First-principles data

Calculations on a two-dimensional crystal of Cl3 Ga4 N3 with LDA yield a reciprocal of the direction-averaged inverse hole effective mass of 2.128 mₑ.
Calculations on Al2 Ga3 In3 N8 (space group Cm) (-1.5% biaxial strain parallel to (100)) with PBE yield a reciprocal of the direction-averaged inverse hole effective mass of 0.411 mₑ, an elastic strain energy of 5.985 meV per atom and an average of the two in-plane principal stresses (tension taken as positive) of -5.033 GPa.
Calculations on a sheet of PbSe (-1% uniaxial strain in its plane, at right angles to a shortest lattice vector) with r2SCAN yield a reciprocal of the direction-averaged inverse hole effective mass of 0.143 mₑ, an elastic strain energy of 0.566 meV per atom and a uniaxial stress (tension positive) of -0.347 N/m.
With PBEsol, we obtain for O6 Sn1 Sr1 Ti2 (space group P4mm) (remark: doubtful) a reciprocal of the direction-averaged inverse hole effective mass of 0.736 mₑ.
With PBEsol, we obtain for Sc3GaN4 (space group R-3m) (+2.25% uniaxial strain along [11-20]) (remark: doubtful: the gap is so narrow that the bands may be inverted) a reciprocal of the direction-averaged inverse hole effective mass of 0.584 mₑ.
With r2SCAN, we obtain for Br3 Cl3 Cs2 Pb2 (space group P-4m2) (at 4 gigapascals) a reciprocal of the direction-averaged inverse hole effective mass of 0.126 mₑ.
Calculations on In1 Na1 O2 (space group R-3m) (uniaxial strain ∥ [11-20]: +2%) with PBEsol (remark: doubtful) yield a reciprocal of the direction-averaged inverse hole effective mass of 1.585 mₑ.
Calculations on O6 Pb2 Ti1 Zr1 (space group P4mm) (+2.4% biaxial strain parallel to (001)) with r2SCAN yield a reciprocal of the direction-averaged inverse hole effective mass of 0.596 mₑ.